At the r2SCAN meta-GGA level, hexagonal BaAl₂Ga₂O₇ (space group P6₃/m) (at 4.5 GPa) shows a B0 of 179 GPa.

At the TM level, orthorhombic NbCo₂B₄ (space group Immm) shows a formation energy of -0.6 eV per atom.

According to DFT (PBEsol), tetragonal Zr₅Ni₄Al (space group P4/m) ([110] axis strained by +1.6%, remaining dimensions unchanged) has a computed band gap of 0.0 eV.

According to SevenNet-l3i5 (machine-learned potential), WCo2Al (space group Fm-3m) has a lowest zone-center optical phonon frequency (negative if imaginary) of 30.81 cm⁻¹.